Within PET-OMat, harmonic, on a structure that the potential relaxed and DFT didn't, AlB2-type magnesium diboride (space group P6/mmm) (remark: without LO-TO splitting) is found to have a maximum zone-center phonon frequency (no LO-TO splitting) of 686 1/cm. beta-dipotassium chromate was studied in BEEF-vdW (remark: without LO-TO splitting), where its maximum zone-center phonon frequency (no LO-TO splitting) equals 921 1/cm.